Calculated properties

With DFT (PBEsol), we obtain for an Al dopant on a Zn site (site 1 of 5) in Zn₅HgS₃Te₃ (space group P3m1, trigonal) (1 of 15 replaced) (remark: doubtful) a net spin moment of the cell of 0.334 μB and a largest spin moment on one atom of 0.031 μB. Calculations on ErNaRb₂F₆ (space group Fm-3m, cubic) with DFT (PBEsol) yield a largest spin moment on one atom of 2.882 μB. With DFT-LDA, we obtain for the (010) surface of AlGa₂BAs₄ (space group Cm, monoclinic) (5.7 Å thick layer) (remark: doubtful: it includes the strain energy of another functional's geometry) a surface energy of 0.87 J/m². Calculations on a neutral Ti-site vacancy in Rh₉MoTi₂ (space group P4/mmm, tetragonal) (48-atom host supercell, chemical potentials taken from the elemental phases) with DFT (PBEsol) yield a defect formation energy of 5.00 eV.